SOGGA11-X gives In₃GaAl₂As₆ (Pmm2) a calculated lowest direct band-gap energy E_dir of 2.901 eV.
DFT-HSE06 predicts that YZrZn₆ (P6̄m2) has a calculated band gap of 0.00 eV.
DFT-PBEsol predicts that LiFeHf₂O₆ (R3) has a G_H of 59.91 GPa, an E_Hill of 157.1 GPa, a C11 of 257.3 GPa, a C12 of 120.5 GPa, a C13 of 74.30 GPa and a C33 of 211.7 GPa.
DFT-HSE06 predicts that TiWAl (I4mm) has a density of electronic states g(E) within roughly 0.2 eV on either side of the Fermi level of 0.723 states/eV per atom and a mean Fermi speed of 3.445 10⁵ m/s.
DFT-r2SCAN predicts that Ti2FeIr2NiAl2 (P-4m2) has a cell volume per atom of 13.3 A^3/atom.
DFT-r2SCAN predicts that MoWS₆ (P4/n) (remark: doubtful: it relaxed to a cell whose proportions differ from the given one's by over 8%) has a harmonic mean of the directional hole effective masses of 2.423 m_e.
DFT-r2SCAN gives Cd2Sn2BiAs3 (C2) (remark: without LO-TO splitting) an ω_max(Γ) of 216 cm^-1.
DFT-r2SCAN gives Cs₃RbNa₂As₂ (P3m1) (remark: without LO-TO splitting) an ω_max(Γ) of 144 cm^-1.
DFT-HSE06 predicts that LaAgZn₂ (R3m) (remark: doubtful: it includes the strain energy of another functional's geometry) has a formation enthalpy of -0.24 eV/atom.
r2SCAN-L predicts that Pb6HgSTe6 (R3m) has a harmonic mean of the directional hole effective masses of 0.434 m_e.
DFT-r2SCAN gives PdZnAgCu (P4mm) an electron-phonon resistivity at 300 K of 5.2 μΩ cm.
DFT-r2SCAN gives Pb₃SeTe₂ (P3̄m1) (remark: without LO-TO splitting) an ω_max(Γ) of 131 cm^-1.